Calculated properties

Formula & Space group & Method & Result \\
\hline
monoclinic CuIn$_{2}$AsTe$_{2}$ & Cc & HSE06 hybrid DFT & computed minimum vertical gap between the valence and conduction bands 0.65 eV; computed electronic band gap E$_{g}$ with SOC included 0.47 eV \\
hexagonal K$_{6}$HgSe$_{4}$ & P6$_{3}$mc & r²SCAN+rVV10 & computed minimum vertical gap between the valence and conduction bands 1.70 eV \\